First-principles data

At the r2SCAN level, w-Zn0.67Mg0.33O with 4.17% La and 2.08% compensating vacancies on the cation sublattice (stress-free, single Zn29Mg16La2O48 special quasirandom structure, lowest-barrier path found without constraints for polarization reversal in 48 formula units) (remark: not checked against measurements) shows a ferroelectric switching energy barrier of 45.2 meV per formula unit.
At the HISS level, F_O in amorphous In-Ga-Zn-O (In:Ga:Zn = 4:1:1) (avg. over sites) (remark: a learned potential made the glass; not checked against measurements; the sites that gave a value needn't be typical; some of the neutral vacancies are shallow in r2SCAN, and may ionise in a larger cell) shows a Fermi level, counted upwards from the conduction band minimum, at which the ion takes two electrons and parts into a neutral O vacancy and a distant ion (charge +1) of 0.59 eV.
According to r²SCAN on HSE06 geometries, Mg on B's site next to a vacancy of N in h-BN in P63/mmc (at the measured lattice, charge +1, spin 1/2, about Cs symmetry, nucleus: N with 2 B at 1.42 Å and 1 Mg at 1.98 Å, with the most spin, mean of 2 alike) (remark: in a test radical the isotropic part was over 25% off the all-electron value) has an isotropic ¹⁴N hfcc of 49.2 MHz and a ¹⁴N dipolar HFCC A_dip (A∥ = A_iso + 2A_dip) of 20.5 MHz.
According to r2SCAN, an O atom (bonded to 4 Zn; 2.71 Å from the defect) at interstitial H (charge +1; as a hydroxyl; nearest metals Zn at 2.2 Å, Zn at 2.4 Å, Zn at 2.6 Å, Zn at 2.7 Å and In at 2.8 Å) in non-crystalline In-Zn oxide of metal composition In:Zn = 1:5 (remark: not checked against measurements; a learned potential made the glass; without the cell's charged background, about 0.2 eV higher per unit of positive charge; with the core hole its sign may differ) has an O 1s binding energy shift in the initial-state approximation, relative to the O mean in the pristine film of 0.19 eV and an O 1s binding energy shift without final-state effects, relative to the same atom in the absence of the defect of -0.07 eV.
According to LDA, perovskite BaTiO3 with 1 K for Ba and 1 Ta for Ti in 8 formula units (one quasi-random cell, stress-free, space group Cm, pseudocubic axes a ≤ b ≤ c) (remark: not checked against measurements; includes local shifts around the defects) has an avg. Ti polar shift ∥ a of 0.075 angstrom, an average polar displacement of Ti along b of 0.075 angstrom and a mean Ti polar displacement ⟨uc⟩ of 0.084 angstrom.
At the HSE06 level, Si-site Fe in 3C-CSi in F-43m (N↑ − N↓ equivalent to 4 μB at q = 0 and 5 μB at q = -1) (remark: such values missed their lab check) shows an emission linewidth at 0 K for electron capture by the 0 charge state of 0.37 eV and a PL band width W(0 K) for hole capture by the -1 state of 0.35 eV.
At the rev-vdW-DF2 level, the band of the Ga-O stretch of OH bonded to Ga (the higher in wavenumber of 2 such; one mode per cell) at the reacting site before the step O-H* + TiCl4 → O-TiCl3* + HCl on amorphous InGaZnO4 with 6.9 OH per nm² (1.2 nm² cell) (remark: not checked against measurements; one small patch, and a learned potential made the glass) shows an IIR per cell (E ⊥ surface) of 24 km/mol.
At the r2SCAN level, an O atom (bonded to 1 Ga and 2 Zn; 3.93 Å from the defect) at interstitial H (charge -1; as H on metal; nearest metals Ga at 1.6 Å, Zn at 2.1 Å, Zn at 2.8 Å, Ga at 2.9 Å and Zn at 3.5 Å) in non-crystalline Ga-Zn oxide of metal composition Ga:Zn = 2:1 (remark: such values missed their lab check; a learned potential made the glass; usually not the lowest form at this charge; includes a lasting rearrangement of the glass) shows a ¹⁷O C_Q of 5.44 MHz and a quadrupolar asymmetry of 0.45.
According to r²SCAN+rVV10, a free-standing (100) film of 7 cation layers cut from antipolar orthorhombic (Pbca) HfO2 (indexed on a 10.0 × 5.2 × 5.0 Å cell, bare) (remark: not checked against measurements) has a cation interlayer distance d_1,2, counted from the higher-vacuum-level face of 2.638 angstrom, a cation interlayer distance d_3,4, counted from the higher-vacuum-level face of 2.679 angstrom, a cation interlayer distance d_4,5, counted from the higher-vacuum-level face of 2.303 angstrom, a cation interlayer distance d_5,6, counted from the higher-vacuum-level face of 2.693 angstrom and a cation interlayer distance d_6,7, counted from the higher-vacuum-level face of 2.249 angstrom.
At the r²SCAN+rVV10 level, polar o-Hf0.5Zr0.5O2 with 3.12% of the cations replaced by Sr and 1.56% of the O sites left vacant as compensation (uniform cation-plane-crossing switching path through Pbcm (oxygen crosses), (111) film, ε_biax = -3%, one quasirandom Zr16Hf15SrO63 cell) shows an anion switching displacement relative to the cations (mean) of 0.635 angstrom and an effective charge per anion over the polarization reversal path of -2.02 e.
At the BEEF-vdW on rev-vdW-DF2 geometries level, an ordered monolayer of the silanetriol C4H12O3Si (O-H* + R-Si(OH)3 → O-Si(OH)2R* + H2O, R = butyl) on hydroxylated α-Al2O3(1-102), with 4.1 terminal OH and 4.1 bridging OH per nm² (4.11 molecules per nm², 1 per cell) (remark: this kind of calculation missed its lab check; such changes were mostly too negative; the silanes aren't cross-linked) shows a ΔWF upon coating (vacuum-level offset, band bending not included) of -0.06 eV.
At the DD-PBE0 on HSE06 geometries level, Ti-site Ru in rutile O2Ti (charge +3, spin 1/2, about Cs symmetry, nucleus: Ti with 6 O at 1.84 to 2.11 Å, 3.09 Å from the atom with the most spin, mean of 2 alike) (remark: not checked against measurements) shows a ⁴⁷Ti quadrupolar coupling constant of 14.6 MHz.
At the r²SCAN+rVV10 level, the reaction Si-Si + H2 → Si-H + H-Si of one molecule with one Si-Si bond in Si52N56H16 model of Si-rich a-SiN:H with 13% hydrogen content (mean of representative bonds, n = 3) (remark: this method missed its lab check on reaction energies; the glass is a bond-switching model) shows a product-state energy with the free molecule plus empty glass as the zero of energy (negative = more stable) of 0.17 eV.
According to r²SCAN ΔSCF on r²SCAN+rVV10 geometries, a surface Si atom (bonded to 3 Co and 2 Si, and to Cl of the adsorbate; 0.1 Å below the adsorbate-free surface's top heavy atom; one of 2 alike) beside intact adsorbed SnCl4 on bare CoSi2(111) slab whose topmost trilayer is Si–Co–Si (adsorbed at a surface density of 0.91 × 10¹⁴ per cm²) (remark: its lab check passed, but had no case like this; partly dissociated, with a bond stretched by over 18%; at best metastable, as a reacted form is lower) has a Si 2p3/2 BE (vs. EF, one-point calibration to experiment) of 99.34 eV, a Si 2p3/2 core-level shift with respect to the substrate line of -0.05 eV, an initial-state component of the Si 2p3/2 binding energy shift with respect to the substrate line of 0.15 eV and a final-state component of the Si 2p3/2 CLS (referenced to the substrate line) of -0.20 eV.
According to optB88-vdW//rev-vdW-DF2, adsorbed cyclo-CCCH2CH2CCHCH2CH on the (100) surface of iridium (remark: the same calculation in rev-vdW-DF2 missed its lab check) has an E_form using CH4 gas and H2 gas as references of 6.45 eV.
At the r²SCAN with semicore states level, a Zn atom (bonded to 4 O at 1.89 to 2.10 Å) (the higher in coupling of 2 such) in a-InGaZnO (In:Ga:Zn = 1:3:6) (sample 8, generated by quenching, no defect introduced) (remark: such values missed their lab check; a learned potential made the glass) shows a ⁶⁷Zn NQCC (C_Q) of 32.7 MHz.
At the PBE0-D3(BJ)//ωB97X-D3(BJ) level, the reaction of Ta(CH3O)Cl4 with CH3OH to form Ta(CH3O)2Cl3 and HCl in the gas phase (remark: the same calculation in ωB97M-V missed its lab check on activation energies) shows an enthalpic barrier at 298 K from infinitely separated reactants along the singlet reaction path of -13.0 kJ/mol.
At the DD-PBE0 on HSE06 geometries level, Zr-site Rh in monoclinic O2Zr in P2_1/c (q = +1, S = 1, approximate C1 symmetry) shows a total oxygen spin population of 0.88 electrons, a total rhodium spin population of 1.12 electrons and a total zirconium spin population of 0.00 electrons.
At the LAK on r²SCAN geometries level, a Ga atom (bonded to 6 O; to 5 O without the defect; 3.26 Å from the defect) at an O vacancy (charge +2; the missing O was bonded to 2 Ga and 1 Zn; nearest metals Zn at 1.6 Å, Ga at 2.2 Å, Ga at 2.6 Å, Zn at 3.2 Å and Ga at 3.3 Å) in non-crystalline Ga-Zn oxide of metal composition Ga:Zn = 1:1 (remark: such values missed their lab check; a learned potential made the glass; includes a lasting rearrangement of the glass) shows a ⁷¹Ga C_Q of 21.1 MHz.
According to r²SCAN+rVV10, a short-circuited bottom SrRuO3(001) (SrO-terminated) / tetragonal P4mm BaTiO3(001) / top SrMoO3(001) (SrO-terminated) capacitor (17 cation planes thick, ending in TiO2, cubic perovskite SrRuO3 and cubic perovskite SrMoO3 strained to fit the film, abrupt single-domain model, polarized away from the top interface, reached by spontaneous reversal from the opposite polarity, planes counted from the interface that the polarization points away from) (remark: not checked against measurements) has a layer-averaged cation Bader charge (cation layer 1) of 2.29 e, a layer-averaged cation Bader charge (cation layer 2) of 1.56 e, a layer-averaged cation Bader charge (cation layer 3) of 2.29 e, a layer-averaged cation Bader charge (cation layer 4) of 1.56 e, a layer-averaged cation Bader charge (cation layer 5) of 2.29 e and a layer-averaged cation Bader charge (cation layer 6) of 1.56 e.
According to PBE0-D3(BJ)//ωB97X-D3(BJ), the gas-phase reaction Nb(N(CH3)2)5 + HI → Nb(N(CH3)2)4I + HN(CH3)2 (remark: the same calculation in ωB97M-V missed its lab check on transition metals' reaction enthalpies) has a ΔHr(T = 298 K) of -113.0 kJ/mol.
According to RPBE on r²SCAN geometries, interstitial Na diffusion in hexagonal AlNTi2 in P6_3/mmc (remark: not checked against measurements) has an in-plane migration barrier, (001) plane of 0.24 eV, an upper-bound activation energy for migration in three dimensions of 6.29 eV and a formation energy of the highest transition state for Na migration, referenced to bulk Na of 5.07 eV.
At the DD-PBE0 on HSE06 geometries level, Ga on Si's site next to Sn on Si's site in alpha-quartz SiO2 in P3221 (charge 0, spin 1/2, about C1 symmetry, nucleus: Si with 4 O at 1.59 to 1.62 Å, 3.34 Å from the atom with the most spin) (remark: the isotropic part lacks core polarization) shows an isotropic HFCC of ²⁹Si of 0.58 MHz and an anisotropic ²⁹Si hyperfine constant b (A∥ = a + 2b) of -0.41 MHz.
At the HSE06 on r²SCAN geometries level, a Zn atom (neighbours O at 1.89, 1.90 and 1.91 Å; nearest metal Ga at 3.16 Å; 2.19 Å from the defect) at an O vacancy (charge +2; the missing O was bonded to 2 In and 2 Zn; nearest metals Zn at 2.2 Å, Zn at 2.2 Å, Ga at 2.7 Å, In at 2.8 Å and In at 2.9 Å) in a-InGaZnO (In:Ga:Zn = 1:1:4) (remark: such values missed their lab check; a learned potential made the glass) shows a ⁶⁷Zn NQCC (C_Q) of 52.5 MHz and a quadrupolar asymmetry of 0.29.
According to r²SCAN+rVV10, the etch step PF3(g) → F (on 1 Ga) + PF2 (on 1 As) (PF3 breaking its P-F bond) on bare (110) surface of GaAs (supercell cross-section 1.35 nm²) (remark: its k-points omit Γ, so the gap may be too wide) has an E_HOMO (slab, before reaction, vs. vacuum) of -5.54 eV and a pre-reaction lowest unoccupied energy level of the slab with respect to vacuum of -3.86 eV.
At the DD-r²SCAN level, a defect pair of Ga-site Li and Ga-site Mg in hexagonal GaN (charge-state-specific ground-state geometry) (remark: not checked against measurements) shows a min eig(Pij), elastic dipole tensor, q = -1, EF − E_VBM = 0 (positive for expansion) of 5.8 eV, an elastic dipole P_mid (intermediate eigenvalue, positive for outward expansion of the crystal), charge -1, EF = VBM of 8.6 eV and a highest principal component of the elastic dipole tensor, P_max (charge state -1, Fermi level at the valence band maximum, positive for expansion of the host) of 10.1 eV.
At the r²SCAN+rVV10 level, 4-atom rhenium cluster on the (0001) surface of titanium (adsorbed without reacting with the surface) (remark: this method missed its lab check; the slab's magnetism may be an artefact) shows an energy difference between heaped or upright and flat-lying structures (former minus latter) of 2.10 eV.
According to r²SCAN+rVV10, a surface Pt atom (bonded to 9 Pt, and to Xe of the adsorbate; level with the adsorbate-free surface's top heavy atom) beside reacted XeF2 (split into Xe (on Pt) and 2 × F (on Pt)) on bare Pt(111) (coverage 0.94 per nm²) (remark: other products may be lower) has a shortest Pt–Pt bond of 2.77 angstrom, an upper end of the Pt–Pt bond-length range of 2.84 angstrom and a bond length between surface Pt and adsorbate Xe of 2.99 angstrom.
According to HSE06, a missing Si atom close to the Si4O5N2/Si(001) heterointerface (depth 3.4 Å in Si (interface 1), site coordinated by 4 Si) (remark: one site in one model; a nearby site is lower; a lower state of another sort isn't counted; a broken-symmetry spin state; this method missed its lab check) has a vertical charge transition level above the Si VBM (charge +1 → 0) of 0.29 eV, an ionic relaxation energy in charge state 0 after a vertical transition from charge state +1 of 0.21 eV, a vertical charge transition level above the Si VBM (charge 0 → +1) of -0.10 eV, an ionic relaxation energy in charge state +1 after a vertical transition from charge state 0 of 0.18 eV and a ΔQ (+1/0) of 2.1 amu^½ Å.
At the r²SCAN with HSE06 band edges level, a Pd interstitial defect in monoclinic Al7N8Sc in Cm (chemically ordered alloy) (remark: a lower state may be missing; less sure for a partly filled d or f shell; an unsure finite-size correction; a charge may not be stable; the host's gap may be too narrow) shows a transition level ε(3+/2+) measured from the VBM of 0.58 eV and a transition level ε(3+/2+) measured down from the CBM of 4.76 eV.
According to one-shot HSE06 on r²SCAN+rVV10 orbitals and geometries, a slab model of the orthorhombic Pbcn Hf0.5Zr0.5O2 (111) surface (free-standing, 5 cation layers) (Miller indices referred to a 4.9 × 5.7 × 5.2 Å cell, alternating Hf and Zr planes, 1 HF adsorbed per 48 Å² cell on each surface) (remark: not checked against measurements; the bare film is only metastable; it may have no barrier to the lower form; sensitive to the arrangement of H; only metastable) has an ionisation energy change ΔIE from the bare film (bulk band-edge reference, two-face average) of 0.27 eV.
At the PBE0-D3(BJ)//ωB97X-D3(BJ) level, the gas-phase dissociative ionization e⁻ + YCl2(NHtBu) → YCl(NHtBu)⁺ (rearranged) + Cl + 2 e⁻ (remark: not checked against measurements) shows a thermochemical onset at 0 K of 10.85 eV.